First-principles data

Formula	Space group	Theory	Result
PtCuAg₂	Pmm2, orthorhombic	r2SCAN meta-GGA	average Bader charge of Pt -0.47 e; average Bader charge of Cu 0.29 e; average Bader charge of Ag 0.09 e
KNH₂	P2₁/m, monoclinic	r2SCAN+rVV10	average Bader charge of K 0.82 e; average Bader charge of N -1.34 e; average Bader charge of H 0.26 e